Simulation summary

fluorinated monoclinic HfO$_{2}$($\bar{1}$11) surface with 18.3 F atoms per nm², recoil ejection of HfF from the surface, outward-normal kick to the whole HfF group incl. shared ligands, 4 Hf-O, 3 Hf-F and 1 F-Hf bonds to the surface, Hf 2.72 Å below the highest atom, 1.31 nm² cell, 0 K, one trajectory, 22.25 eV recoil, departing fragment = kicked atoms plus ligands that stayed on them, minus any that broke away
functional: r2SCAN molecular dynamics
remark: may be off, as the trajectory didn't conserve energy well
kinetic energy of the departing fragment along the normal (at 96.21 fs): 8.27 eV
kinetic energy of the departing fragment along the normal (at 115.67 fs): 5.73 eV
kinetic energy of the departing fragment along the normal (at 138.61 fs): 3.47 eV
kinetic energy of the departing fragment along the normal (at 165.76 fs): 3.60 eV
kinetic energy of the departing fragment along the normal (at 195.29 fs): 3.97 eV
kinetic energy of the departing fragment along the normal (at 220.39 fs): 3.38 eV